First-principles data

Crystal  Space group  System  Theory  Remark  Substitution energy [eV]
SrSi2  P4332  Ge substituting for Si, 1 in 16  PBE+D3(BJ)  doubtful: it includes the strain energy of another functional's geometry  0.0
ordered W0.25Mo0.75Se0.5Te1.5  Imm2  P substituting for Se (P_Se), site fraction 1/4  WC  doubtful: it includes the strain energy of another functional's geometry  1.0
CaZn2Sb2  P-3m1  Ga substituting for Zn (Ga_Zn), site fraction 1/12  SevenNet-l3i5 (machine-learned potential)  -  0.1
RuCuAl2  P4/mmm  Si substituting for Al, 1 in 16  DFT-PBEsol  -  0.4
W2Mo2SSe7  P3m1  Nb substituting for W (site 2 of 2), 1 in 6  PBE+D3(BJ)  -  -0.8
ordered SnS1.5Se0.5  P3m1  Ga substituting for Sn (Ga_Sn) (site 4 of 4), site fraction 1/12  DFT (LDA)  doubtful: it includes the strain energy of another functional's geometry  0.5
CoNi3Si2  Pmc21  As substituting for Si (next to 4 Co and 6 Ni), 1 in 8  SevenNet-l3i5 (machine-learned potential)  -  1.0
hcp titanium  -  substitutional vanadium atom, site fraction 1/36  MACE-MPA-0 (machine-learned potential)  -  0.5
pyrite-type HAlO2  -  P substituting for O (P_O), site fraction 1/16  SevenNet-0 (machine-learned potential)  -  7.4
Ge3Si2  P1  As substituting for Ge (site 2 of 6), 1 in 18  PET-MAD-S 1.6 (machine-learned potential)  -  0.3
TaNb2AsP2  Cm  Si substituting for P (Si_P) (site 3 of 4), site fraction 1/12  DFT-PBE  -  1.4
TaNb2N3  P-6m2  vanadium substituting for Ta, site fraction 1/4  DFT (LDA)  doubtful: it includes the strain energy of another functional's geometry  0.3
MoSiC2  P-4m2  Sb substituting for Mo (Sb_Mo), site fraction 1/8  MACE-MPA-0 (machine-learned potential)  -  0.9
copper germanium selenide (Cu2GeSe3)  Cm  In substituting for Ge (In_Ge), site fraction 1/5  PET-OMat-S (machine-learned potential)  -  -0.7
LiAg2Ga  Fm-3m  Hg substituting for Ga (Hg_Ga), site fraction 1/8  DFT-PBEsol  -  0.4
TaPbS2  P6_3/mmc  In substituting for Pb (In_Pb), site fraction 1/8  PET-OMAD-S (machine-learned potential)  -  0.0
NiSnSb2  R3m  Fe substituting for Ni (Fe_Ni), site fraction 1/7  PET-OMat-S (machine-learned potential)  -  0.9
hexagonal tantalum diboride  -  Pb substituting for Ta (Pb_Ta), site fraction 1/8  DFT (r2SCAN)  -  8.5
AlB2-type molybdenum diboride  -  O substituting for B (O_B), site fraction 1/16  DFT (r2SCAN)  -  1.3
InGa2N3  P3m1  Pb substituting for In (Pb_In) (site 2 of 2), site fraction 1/6  MACE-MPA-0 (machine-learned potential)  -  2.0
GeSi5  C2/m  Bi substituting for Ge (Bi_Ge), site fraction 1/6  SCAN  doubtful: it includes the strain energy of another functional's geometry  1.7
ordered Ta0.5Nb0.5C  P-6m2  O substituting for C (O_C) (next to 3 Nb and 2 Ta), site fraction 1/16  DFT-PBE  -  -2.0
ordered Sn0.125Ge0.875Se  Cm  Bi substituting for Se (Bi_Se) (site 6 of 6), site fraction 1/16  PET-OMat-S (machine-learned potential)  doubtful: it includes the strain energy of another functional's geometry  1.6
Nb  Im-3m  Mo substituting for Nb, 1 in 32  DFT-PBE  -  -0.2
Sn6C5Ge  P3m1  As substituting for C (As_C) (site 5 of 5), site fraction 1/15  rVV10  -  -0.2
ordered AgCl0.5Br0.5  R-3m  Hg substituting for Ag (Hg_Ag), site fraction 1/14  DFT (LDA)  doubtful  0.4
ordered Cd0.5Hg0.5Se0.5Te0.5  R3m  In substituting for Cd (In_Cd), site fraction 1/7  PBEsol+D3  doubtful: it includes the strain energy of another functional's geometry  0.5
LaIrSi3  I4mm  Ba substituting for La, 1 in 5  MACE-MPA-0 (machine-learned potential)  -  1.8
chalcopyrite zinc silicon diarsenide  -  Bi substituting for Si (Bi_Si), site fraction 1/8  DFT (r2SCAN)  -  1.7
ordered Ga0.5Al1.5O3  R3  Hg substituting for Al (Hg_Al) (site 3 of 3), site fraction 1/12  LAK  doubtful: it includes the strain energy of another functional's geometry  11.2
GaAl5As4Sb2  P1  Ge substituting for Al (Ge_Al) (site 3 of 5), site fraction 1/10  DFT-PBE  doubtful: it includes the strain energy of another functional's geometry  1.5
TaVC2  R-3m  W substituting for Ta, 1 in 7  DFT-PBEsol  -  1.5